r²SCAN gives Pt2SSeTe2 [No. 160] (remark: doubtful: it includes the strain energy of another functional's geometry) a formation energy per atom of -0.04 eV/atom. PBEsol gives rhombohedral CaPtGe$_2$ [#166] a formation energy per atom of -0.70 eV/atom.